DFT results

## Al5Ag7Y (C2, #5), neutral vacancy on the silver sublattice (next to 5 Ag, 5 Al and 2 Y), pure-element reservoirs, 26-atom supercell
MACE-MPA-0 (machine-learned potential) results
ΔE_f: 0.87 eV

## Zn5Hg2Se2Te5 (P1, #1), neutral vacancy on the zinc sublattice (site 5 of 5), pure-element reservoirs, 28-atom supercell
LDA results
remark: doubtful: it includes the strain energy of another functional's geometry
ΔE_f: 2.23 eV

## Al2Pd9Ti (P4/mmm, #123), neutral vacancy on the titanium sublattice, pure-element reservoirs, 48-atom supercell
PET-OMAD-S (machine-learned potential) results
ΔE_f: 4.18 eV

## Ba3Ti2PbO9 (P-3m1), neutral Ba vacancy (site 2 of 2), 30-atom cell, from the pure elements
r2SCAN+rVV10 results
ΔE_f: 10.17 eV

## ZnHg2Cd5S8 (P1, #1), neutral mercury-on-cadmium antisite defect (site 3 of 5), pure-element reservoirs, 32-atom supercell
PET-MAD-S 1.6 (machine-learned potential) results
ΔE_f: 1.23 eV

## Ca2SrTeO6 (R-3, #148), neutral strontium-on-calcium antisite defect, pure-element reservoirs, 40-atom supercell
PET-OMat-S (machine-learned potential) results
ΔE_f: 0.10 eV

## SnGe7Si4 (Pm, #6), neutral interstitial hydrogen, pure-element reservoirs, 24-atom supercell
r2SCAN-L results
remark: doubtful: it includes the strain energy of another functional's geometry
ΔE_f: 1.46 eV

## Pt12NbTi3 (P4/mmm, #123), neutral platinum-on-titanium antisite defect (site 1 of 2), pure-element reservoirs, 32-atom supercell
MACE-MPA-0 (machine-learned potential) results
ΔE_f: 2.92 eV

## CoMnB2 (Pmc2_1, #26), neutral manganese-on-cobalt antisite defect, pure-element reservoirs, 32-atom supercell
r2SCAN results
ΔE_f: -0.55 eV

## PtRh9Ir2 (P4/mmm, #123), neutral vacancy on the rhodium sublattice (site 4 of 4), pure-element reservoirs, 48-atom supercell
PBEsol results
ΔE_f: 1.83 eV

## ScTeS (Cmcm), neutral Sc vacancy, 36-atom cell, from the pure elements
HSE06 results
remark: doubtful: it includes the strain energy of another functional's geometry
ΔE_f: 4.05 eV

## Ni6HfSi4 (P-6m2, #187), neutral vacancy on the silicon sublattice (9-fold site), pure-element reservoirs, 33-atom supercell
r2SCAN+rVV10 results
ΔE_f: 2.97 eV

## Rb2GeClBr3 (Immm, #71), neutral vacancy on the bromine sublattice (6-fold site), pure-element reservoirs, 35-atom supercell
r2SCAN results
remark: doubtful: it includes the strain energy of another functional's geometry
ΔE_f: 2.88 eV

## Hf8C4N3 (C2/m, #12), neutral interstitial oxygen, pure-element reservoirs, 30-atom supercell
optB86b-vdW results
remark: doubtful: it includes the strain energy of another functional's geometry
ΔE_f: -5.41 eV

## NbTiZr4N6 (P3m1, #156), neutral zirconium-on-niobium antisite defect, pure-element reservoirs, 48-atom supercell
HSE06 results
remark: doubtful: it includes the strain energy of another functional's geometry
ΔE_f: -1.84 eV

## Ga2In4P3As3 (P-4m2, #115), neutral indium-on-gallium antisite defect, pure-element reservoirs, 24-atom supercell
HSE06 results
remark: doubtful: it includes the strain energy of another functional's geometry
ΔE_f: 0.21 eV